{"compound": "rhombohedral Mg2ScTaO6", "space_group": "R3", "method": "HSEsol", "calculated band gap [eV]": 5.94}
{"compound": "hexagonal MoNi5", "space_group": "P-62m", "system": "5 GPa", "method": "OFR2", "calculated band gap [eV]": 0.00}
{"compound": "SrAg2GeS2Se2", "space_group": "P1", "system": "-2% biaxial strain in the (010) plane", "method": "HSE06", "calculated band gap [eV]": 1.25}
{"compound": "rhombohedral Mn2NiMoO6", "space_group": "R3", "method": "HSE06", "remark": "doubtful", "calculated band gap [eV]": 0.00}